amorphous ternary oxide containing indium and gallium in a mole ratio of 1 to 2, O atom (bonded to 1 In and 2 Ga; 3.19 Å from the defect) at interstitial H (charge -1; as H on metal; nearest metals In at 1.8 Å, Ga at 2.1 Å, Ga at 3.1 Å, Ga at 3.4 Å and Ga at 3.7 Å)
functional: LAK on r2SCAN geometries
remark: such values missed their lab check; a learned potential made the glass; usually not the lowest form at this charge
quadrupole coupling C_Q of ¹⁷O: 4.99 MHz

amorphous In-Ga-Zn oxide (In:Ga:Zn = 1:1:2), O atom (bonded to 2 Ga and 1 Zn at 1.81 to 2.12 Å), defect-free, quenched sample 4
functional: DFT (r2SCAN)
remark: such values missed their lab check; a learned potential made the glass
quadrupole coupling C_Q of ¹⁷O: -4.68 MHz
field-gradient asymmetry η: 0.44

amorphous ternary oxide containing indium and zinc in a mole ratio of 1 to 5, O atom (bonded to 1 In and 3 Zn at 1.99 to 2.08 Å), quenched structure 1, no defects
functional: r2SCAN with semicore states
remark: such values missed their lab check; a learned potential made the glass
quadrupole coupling C_Q of ¹⁷O: -2.72 MHz

amorphous In-Ga-Zn-O (In:Ga:Zn = 4:1:1), O atom (bonded to 1 In and 2 Zn at 1.82 to 2.06 Å), quenched structure 2, no defects
functional: HSE06 on r2SCAN geometries
remark: such values missed their lab check; a learned potential made the glass
quadrupole coupling C_Q of ¹⁷O: 3.92 MHz

low-density a-InGaZnO$_{4}$ (ρ = 5.53 g/cm³), O atom (bonded to 1 In, 1 Ga and 1 Zn; to 1 In, 1 Ga and 2 Zn without the defect; 2.33 Å from the defect) at an O vacancy holding one H (charge +1; as H on metal; the missing O was bonded to 1 In, 2 Ga and 1 Zn; nearest metals Ga at 1.7 Å, In at 2.5 Å, Ga at 2.6 Å, Zn at 2.7 Å and Ga at 3.4 Å)
functional: DFT (r2SCAN)
remark: such values missed their lab check; a learned potential made the glass
quadrupole coupling C_Q of ¹⁷O: 6.29 MHz
field-gradient asymmetry η: 0.44

amorphous In-Ga-Zn oxide (In:Ga:Zn = 4:2:3), O atom (bonded to 2 In and 1 Ga; 2.80 Å from the defect) at interstitial H (charge +1; as a hydroxyl; nearest metals Zn at 2.4 Å, Zn at 2.5 Å, Zn at 2.6 Å, In at 2.8 Å and In at 3.6 Å)
functional: LAK on r2SCAN geometries
remark: such values missed their lab check; a learned potential made the glass; includes a lasting rearrangement of the glass
quadrupole coupling C_Q of ¹⁷O: 5.26 MHz

amorphous In-Zn oxide (In:Zn = 1:3), O atom (bonded to 2 In and 2 Zn; 3.88 Å from the defect) at an O vacancy (charge 0; the missing O was bonded to 1 In and 3 Zn; nearest metals Zn at 1.7 Å, Zn at 1.9 Å, In at 2.2 Å, Zn at 2.4 Å and Zn at 3.1 Å)
functional: LAK on r2SCAN geometries
remark: such values missed their lab check; a learned potential made the glass; it may ionize in a larger cell
quadrupole coupling C_Q of ¹⁷O: 3.19 MHz

amorphous ternary oxide containing indium and zinc in a mole ratio of 1 to 2, O atom (neighbours Zn at 1.92 Å (which has 4 O), Zn at 1.95 Å (4 O), In at 2.09 Å (6 O); 3.96 Å from the defect) at an O vacancy (charge 0; the missing O was bonded to 2 In and 2 Zn; nearest metals In at 1.5 Å, Zn at 1.9 Å, In at 2.6 Å, Zn at 3.0 Å and Zn at 3.0 Å)
functional: DFT (r2SCAN)
remark: such values missed their lab check; a learned potential made the glass
quadrupole coupling C_Q of ¹⁷O: 5.47 MHz
field-gradient asymmetry η: 0.74

amorphous In-Ga-Zn-O (In:Ga:Zn = 1:3:2), O atom (bonded to 3 In and 1 Zn; 3.12 Å from the defect) at an O vacancy (charge +2; the missing O was bonded to 1 In and 2 Ga; nearest metals Ga at 2.2 Å, In at 2.6 Å, Ga at 3.0 Å, Zn at 3.4 Å and In at 3.5 Å)
functional: LAK on r2SCAN geometries
remark: such values missed their lab check; a learned potential made the glass; includes a lasting rearrangement of the glass; the sign means little, as η is near 1
quadrupole coupling C_Q of ¹⁷O: 2.60 MHz

amorphous In-Ga-Zn-O (In:Ga:Zn = 1:3:6), O atom (bonded to 1 In and 3 Zn at 1.93 to 2.19 Å), quenched structure 4, no defects
functional: LAK on r2SCAN geometries
remark: such values missed their lab check; a learned potential made the glass
quadrupole coupling C_Q of ¹⁷O: -1.72 MHz

amorphous In-Ga-Zn oxide (In:Ga:Zn = 2:1:2), O atom (bonded to 2 In, 1 Ga and 1 Zn at 1.84 to 2.33 Å), defect-free, quenched sample 2
functional: HSE06 on r2SCAN geometries
remark: such values missed their lab check; a learned potential made the glass; the sign means little, as η is near 1
quadrupole coupling C_Q of ¹⁷O: 3.77 MHz

amorphous ternary oxide containing indium and gallium in a mole ratio of 2 to 1, O atom (bonded to 2 In and 1 Ga at 1.86 to 2.14 Å) (the lower in coupling of 2 such), quenched structure 2, no defects
functional: HSE06 on r2SCAN geometries
remark: such values missed their lab check; a learned potential made the glass
quadrupole coupling C_Q of ¹⁷O: 3.14 MHz